formula; space group; functional; directionally averaged hole effective mass (harmonic mean) [m₀]
Li2ScGaSe2Te2; P1; AM05; 0.644